Formula	Symmetry	System	Theory	Valence band maximum below the vacuum level [eV]
Ca2CdO3(10-10) surface	P-3m1	film thickness 8.8 Å	HSEsol	4.08
potassium dititanate (K2Ti2O5)	C2/m	(010)-oriented surface, film thickness 7.5 Å	vdW-DF3-opt1	5.61
rutile magnesium fluoride(100) surface	-	film thickness 13.9 Å	LDA	9.40
MgTe	P42/mnm	(100) surface, 3.9 Å film	TASK	5.97
Hf2TiO6(001) surface	P4_2/mnm	film thickness 4.7 Å	r²SCAN	4.42
Na3LiWO5	P-1	(100) surface, 10.4 Å film	GAM	3.22
wolframite-type magnesium tungsten oxide(001) surface	P2/c	film thickness 9.9 Å	PBE0@PBE	8.78
Hf2TiSe6	P-31m	2D sheet, number of layers: 2	rVV10	5.51
CaInBr3	-	(010) slab, approximately 14 Å thick	LDA	5.88
MgCdSeTe(11-20) surface	R3m	film thickness 11.0 Å	HSE06	5.99
BaScAuTe3(010) surface	P2_1/m	film thickness 13.0 Å	PBEsol	4.60
ordered In2S1.5Se1.5(100) surface	C2	film thickness 19.6 Å	PBEsol	5.89
cobalt(II) pyrophosphate (Co2P2O7)	C2/m	(110)-oriented surface, film thickness 5.0 Å	r²SCAN+rVV10	6.39
Y2LuScO6(010) surface	P2_1/c	film thickness 10.9 Å	HSE03	6.23
iron(II) niobate (FeNb2O6)	C2/m	(010)-oriented surface, film thickness 7.5 Å	HSE06	5.50
CsRbHOCl(010) surface	Cm	film thickness 6.5 Å	HSEsol	5.46
uranyl metaborate (UB2O6)	C2	2D sheet, number of layers: 3	rVV10	8.17
As2S2Se	-	2D sheet	r²SCAN	5.89
RuTlF6(11-20) surface	R-3m	film thickness 3.9 Å	HSE06	9.24
AgGaTe2	P21/c	(010) surface, 12.2 Å film	HISS	5.95
KBiO2(100) surface	C2/c	film thickness 12.8 Å	LDA	5.39
ordered Hg0.5Zn0.5S(100) surface	Pmn2_1	film thickness 9.8 Å	MS1	5.89
KZnP(11-20) surface	P-6m2	film thickness 12.1 Å	TASK	3.50
BaAlSiF	P4/nmm	(100) surface, 4.2 Å film	HSE06	3.97